First-principles data

We ran r2SCAN on r2SCAN+rVV10 geometries on an O atom (in C2H3O2; bonded to C, and to Sn of the surface; one of 2 alike) of reacted acetic acid (split into C2H3O2 (on Sn) and H (on O)) on SnO$_{2}$(110) (rutile, clean surface) (surface coverage 0.78 nm⁻²) (remark: other products may be lower) and found that its ground-state Bader charge of O is -1.22 e, its q$_{Bader}$(O) with the core hole (hole charge included) is -0.72 e and its Bader electron gain ΔN of the adsorbate in response to core ionization (overestimates the transferred charge) is 0.24.
We ran B2GP-PLYP-D3(BJ)//ωB97X-D3(BJ) on the gas-phase dissociation YCl3(PMe3) → YCl3 + PMe3 (remark: not checked against measurements) and found that its ΔE$_{diss}$(0 K) is 1.62 eV.
When the etch step H2O2(g) → H2O (near the surface, with no covalent bond to it) + O (on the site's neighbour Si and the site's own Si), with the surface's Si-Si (the named bond) parted (the first reaction of H2O2 near the Si-Si back bond of (*Si)2(*SiH)Si(OH)) on Si(100)-(2×1), with one H on each dimer atom (1.18 nm² cell) is calculated with transition-state theory on r2SCAN+rVV10 (remark: this method missed its lab check on barriers; a lower path may exist; another bond may react more easily), the log₁₀[r(1 Torr, 25 °C)/s⁻¹] for reaction from the gas phase (r per free site) is -2.9, the log₁₀[r(1 Torr, 250 °C)/s⁻¹] for reaction from the gas phase (r per free site) is -1.0, the log₁₀[r(1 Torr, 600 °C)/s⁻¹] for reaction from the gas phase (r per free site) is 0.2, the log10 of the rate constant in s⁻¹ for passage from the adsorbed state through the TS at 25 °C is 0.3, the log10 of the rate constant in s⁻¹ for passage from the adsorbed state through the TS at 250 °C is 5.5 and the log10 of the rate constant in s⁻¹ for passage from the adsorbed state through the TS at 600 °C is 8.3.
We ran r2SCAN molecular dynamics on the recoil ejection of N from the surface of initially adsorbate-free Cu(111) slab with N added at an areal density of 6.1 nm⁻² (N atom 0.16 Å below the topmost atom, with 4 N-Cu bonds to the surface, recoil along the outward surface normal, 0.66 nm² cell, 0 K) (remark: not checked against measurements) and found that its estimated outward translational energy of the desorbed N atom after a recoil of 6.124 eV is 0.21 eV, its estimated outward translational energy of the desorbed N atom after a recoil of 6.338 eV is 0.53 eV, its estimated outward translational energy of the desorbed N atom after a recoil of 6.79 eV is 1.08 eV and its estimated outward translational energy of the desorbed N atom after a recoil of 7.791 eV is 2.19 eV.
When the third transition state in the aqueous cleavage of the Si-H bond of Si(SiH3)2F-H (a cluster model of silicon) by NH2O⁻ (3 further explicit waters, etchant at 1 mol/L, associative path; at this point: Si-H breaks and H transfer) is calculated with ωB97M-V/SMD//B3LYP-D4, the Wiberg bond index of the Si–H bond to the leaving group is 0.32, the partial charge on the central Si from IAO population analysis is 1.12 e and the IAO charge on the leaving H is -0.23 e.
We ran PBEsol on a freestanding 1.13 nm (111) film of Pt (No. 225) (thickness: 5 atomic layers, top-side adsorbate: ordered N at 7.5 atoms/nm², temperature: 300 K, transport direction: [1-21]) (remark: not checked against measurements; the adsorbed layer is unstable against desorbing as molecules) and found that its ballistic electrical conductance per unit transverse length is 18.8 G₀/nm, its specific ballistic conductance G$_{b}$/A is 1.29 ×10¹⁵ S/m², its specific ballistic conductance (G/A) divided by its bulk value is 0.595, its CRTA conductivity divided by the bulk value at identical τ is 0.429 and its ballistic conductance ratio G/G$_{clean}$ (same crystallographic direction) is 0.692.
When AlH(CH$_{3}$) coadsorbed with a pre-existing Cp adlayer (2.4 per nm²) on Al/Ni-terminated NiAl(110) (surface cell area 1.64 nm²) is calculated with rev-vdW-DF2 (remark: this method missed its lab check on clean surfaces; the search may have missed a lower arrangement of the layer), the formation energy relative to Al(s) and CH$_{4}$(g) is -0.49 eV.
When the ligand transfer O* + COCl2 → O-COCl* + Cl*, which hands Cl to a top Si atom (originally bonded to 4 O) on amorphous SiO$_{2}$ containing 1.4 free OH per nm² (1.45 nm² surface cell) is calculated with RPBE//r2SCAN+rVV10 (remark: not checked against measurements; one patch of a glass that a learned potential made; the site is in a strained three-membered ring; the surface is metastable, as it has a lower form), the activation energy from the adsorbed state is 1.57 eV, the transition-state energy vs. reactants at infinite separation is 1.94 eV, the reverse activation barrier, E$_{a}$,rev is 2.34 eV and the effective activation energy E$_{a}$,eff (largest uphill climb from any state to a later one) is 1.94 eV.
We ran LAK on r2SCAN geometries on an O atom (bonded to 3 In at 2.04 to 2.12 Å) in amorphous oxide with a metal composition of In:Ga:Zn = 10:1:1 (melt-quench model no. 6, without defects) (remark: such values missed their lab check; a learned potential made the glass) and found that its NQCC C_Q for ¹⁷O is 5.10 MHz.
When an O atom (bonded to 2 Ga and 1 Zn; 1.65 Å from the defect) at interstitial H (charge -1; as a hydroxyl; nearest metals Ga at 2.3 Å, Zn at 2.5 Å, Ga at 2.5 Å, Ga at 2.8 Å and Zn at 3.0 Å) in amorphous oxide with a metal composition of In:Ga:Zn = 1:1:2 is calculated with HSE06 on r2SCAN geometries (remark: such values missed their lab check; a learned potential made the glass; metals trap two of the electrons, and in HSE06 such forms are almost never as stable as charge +1; includes a lasting rearrangement of the glass), the NQCC C_Q for ¹⁷O is 4.24 MHz.
We ran HSE06 on K on Pb's site in tetragonal PbTiO3 (P4mm) (with the pure elements as reservoirs) (remark: not checked against measurements) and found that its defect formation energy at mid-gap is -1.40 eV, its lowest-formation-energy charge state at midgap is -1 e and its charge-state -1 formation energy (E$_{F}$ at the VB maximum) is 0.16 eV.
When one impact of a neutral 5 eV Cl atom on pristine ruthenium (0001) surface (incidence along the surface normal, impact parameter 0.77 Å with respect to first-layer Ru and 1.30 Å with respect to Ru at 2.0 Å depth, surface temperature 0 K, depth counted downward from the top host atom) is calculated with r2SCAN molecular dynamics (remark: one trajectory, not a mean), the nearest-neighbor distance d$_{NN}$ of the projectile at 1.3 fs is 3.41 angstrom, the nearest-neighbor distance d$_{NN}$ of the projectile at 11.3 fs is 2.79 angstrom, the nearest-neighbor distance d$_{NN}$ of the projectile at 20.7 fs is 2.18 angstrom, the nearest-neighbor distance d$_{NN}$ of the projectile at 31.6 fs is 1.70 angstrom, the nearest-neighbor distance d$_{NN}$ of the projectile at 33.6 fs is 1.72 angstrom and the nearest-neighbor distance d$_{NN}$ of the projectile at 48.2 fs is 2.20 angstrom.
When the surface reaction CH$_{3}$CH$_{2}$I(ads) → C$_{2}$H$_{5}$(ads) + I(ads) on Mo(110) precovered with 2.3 ethylcyclopentadienyl groups per nm² (surface cell area 1.75 nm²) is calculated with RPBE//rev-vdW-DF2 (remark: not checked against measurements), the ΔE of reaction with adsorbates at infinite separation is -1.06 eV.
When a Zn atom (bonded to 4 O; 3.90 Å from the defect) at interstitial H (charge -1; as a hydroxyl; nearest metals Zn at 2.4 Å, Zn at 2.5 Å, Zn at 2.6 Å, Zn at 2.6 Å and Zn at 2.8 Å) in amorphous gallium-zinc oxide (1:5 Ga:Zn) is calculated with LAK on r2SCAN geometries (remark: such values missed their lab check; a learned potential made the glass; it may ionize in a larger cell; metals trap two of the electrons, and in HSE06 such forms are almost never as stable as charge +1; includes a lasting rearrangement of the glass; the sign means little, as η is near 1), the ⁶⁷Zn quadrupolar coupling constant C_Q is 24.7 MHz.
When nitrogen incorporated on the oxygen sublattice in hexagonal La$_{2}$O$_{3}$ (No. 164) (q = -1, 4-fold coordinated O site, C3v symmetry) is calculated with PBEsol at r2SCAN's lattice, the mean separation of the defect's nitrogen atom from 4 neighbouring lanthanum atoms is 2.340 angstrom.
When the reaction Co(CO)3(NO)* → Co(CO)2(NO)* + CO* on Al/Co-terminated CoAl(110) precovered with 4.4 H per nm² (0.91 nm² cell) is calculated with harmonic transition-state theory on RPBE//rev-vdW-DF2 (remark: may be too fast, as any rise to the separated fragments isn't counted), the log10 k$_{f}$(200 °C) in s⁻¹ is 11.4, the log10 k$_{f}$(300 °C) in s⁻¹ is 11.6, the log10 k$_{f}$(400 °C) in s⁻¹ is 11.7 and the log10 of the reactive sticking coefficient at 300 °C, neglecting site blocking by the layer is 0.0.